First-principles data

[transition-state theory on RPBE//r2SCAN+rVV10] Si(100)-2×1 with the dangling bond of every dimer atom saturated by one F, etch step (*Ge)(*Si)(*SiF)SiF + HF(g) → (*Ge)(*SiF)SiF2 + *SiH (HF breaking the Si-Si back bond; Ge in place of one of the site's Si neighbours), computational cell spanning 1.18 nm² in the surface plane (remark: r2SCAN+rVV10 missed its lab check on barriers): log10 of the elementary-step rate per free surface site in s⁻¹ from the gas at p = 1 Torr and T = 25 °C = -22.0, log10 of the elementary-step rate per free surface site in s⁻¹ from the gas at p = 1 Torr and T = 250 °C = -11.3, log10 of the elementary-step rate per free surface site in s⁻¹ from the gas at p = 1 Torr and T = 600 °C = -5.4
[transition-state theory on r2SCAN+rVV10] amorphous SiO₂ film surface carrying 4.1 fluorine atoms per nm², ligand transfer F* + AlCl(CH3)2 → Cl* + AlF(CH3)2, which hands Cl to a top Si atom (originally bonded to 3 O and 1 F), simulation cell with a 1.45 nm² cross-section parallel to the surface (remark: this method missed its lab check on barriers; a higher saddle may lie on the way; one patch of a glass that a learned potential made; the products lie above the transition state): log10 of the gas-surface reaction rate per open site in s⁻¹ at 1 Torr and 150 °C, gas phase as the initial state = -3.6, log10 of the gas-surface reaction rate per open site in s⁻¹ at 1 Torr and 250 °C, gas phase as the initial state = -2.9, log10 of the gas-surface reaction rate per open site in s⁻¹ at 1 Torr and 350 °C, gas phase as the initial state = -2.4, common logarithm of the elementary-step rate constant in s⁻¹ at 150 °C, referenced to the adsorbed state = -0.4, common logarithm of the elementary-step rate constant in s⁻¹ at 250 °C, referenced to the adsorbed state = 2.0, common logarithm of the elementary-step rate constant in s⁻¹ at 350 °C, referenced to the adsorbed state = 3.6